crystal  space group  system  theory  calculated smallest direct gap [eV]  experiment
Ga3Al2P2Sb3(11-20) surface  R3m  4.1 Å thick film  HSE06  2.310  -
SrHfP2(11-20) surface  R3m  7.6 Å thick film  HISS  1.207  -
Al2SiS(110) surface  I-42d  15.7 Å thick film  LDA  0.688  -
Sc3GaN4(010) surface  C2/m  4.7 Å thick film  HSE12+SOC  1.802  -
Na3GaI4(100) surface  I4/mmm  9.6 Å thick film  HSE06  3.149  -
HfTiSe4(110) surface  Imma  12.9 Å thick film  HISS  0.965  -
BaPdO3(100) surface  C2/m  9.7 Å thick film  HSE06  3.615  -
weissbergite (thallium antimony disulfide)  P-1  (001) face, 11.2 Å thick film  sX-LDA  1.843  bulk TlSbS2 (P-1): smallest direct gap = 1.69 eV (300 K, reflectivity)